GeSi2O6 (space group P4/mmm, #123)
functional: r2SCAN
computed band-gap energy: 5.33 eV

InTl2Br3 (space group P-3m1, #164)
functional: DD-RSH-CAM with spin-orbit coupling
computed band-gap energy: 1.87 eV

Rh2KTe2 (space group I4/mmm, #139)
functional: r2SCAN
site magnetic moment (max.): 0.38 Bohr magnetons
J_s: 0.08 T
Fermi-level spin polarization magnitude: 21 %
E(lowest non-FM order) − E(FM): 0.0 meV per magnetic atom

HgSc2Se4 (space group Fd-3m)
functional: TASK
TASK-calculated energy separation between the lowest direct gap and the fundamental gap: 0.00 eV

PdRb2C2 (space group P-3m1, #164)
functional: r2SCAN+rVV10
mass per unit volume: 3.87 g/cm³
ΔE vs. competing phases: 6 meV atom⁻¹
energy of cohesion: 4.32 eV/atom

RhCoLiSb (space group P4/nmm, #129)
functional: r2SCAN
site magnetic moment (max.): 0.95 Bohr magnetons
J_s: 0.14 T
Fermi-level spin polarization magnitude: 15 %
E(lowest non-FM order) − E(FM): 5 meV per magnetic atom

Al4Nb5C5N4 (space group R3m, #160)
functional: r2SCAN
shear modulus of elasticity: 160 GPa
Young's modulus E: 398 GPa

NiWZr2Si2 (space group P-62m, #189)
functional: r2SCAN
magnetic moment per atom: 0.00 Bohr magnetons per atom